Calculated properties

According to ωB97M-V/SMD//B3LYP-D4 with no outer waters, aqueous [VCl2(OH)2(H2O)2]⁻ (octahedral, triplet) has a lowest V–Cl Wiberg bond index of 0.40, a max. WBI(V–Cl) of 0.41, a smallest V–O(hydroxide) Wiberg bond index (WBI) of 0.74, a maximum V–OH Wiberg bond index of 0.75, a lowest V–O(H2O) WBI of 0.22 and a highest Wiberg bond index (WBI) between V and a coordinated water molecule of 0.23.